DFT results

Er1 Mn2 Si2 (I4/mmm), (001) slab, half a layer of Er termination above Si by r²SCAN → mean tensile surface stress (τ<sub>11</sub> + τ<sub>22</sub>)/2 0.5 N/m
N4 S1 Sr8 (F-43m), (100) slab, 2 Sr termination above 2 N by r2SCAN+rVV10 → mean tensile surface stress (τ<sub>11</sub> + τ<sub>22</sub>)/2 1.0 N/m